DFT results

HfNiON [P2_1/m] by r²SCAN → formation energy from the elements -1.49 eV per atom
LiBaPaSe3 [P21/m] by r2SCAN+rVV10 → formation energy from the elements -1.78 eV per atom
In2Cs3Cl6 [I4/mmm] by r2SCAN+rVV10 → formation energy from the elements -1.82 eV per atom
ordered Zr0.5Ti0.5Sb0.5P0.5 [P-6m2] by r²SCAN → formation energy from the elements -1.14 eV per atom
AuCuS4 [P2/c] by r²SCAN → formation energy from the elements -0.10 eV per atom
Ti5NbIr2 [P-4m2] by r²SCAN → formation energy from the elements -0.61 eV per atom
monoclinic double perovskite NbScSr2O6 by r²SCAN → formation energy from the elements -3.42 eV per atom
GaSbS3 [P2_1/c] by r2SCAN+rVV10 → formation energy from the elements -0.49 eV per atom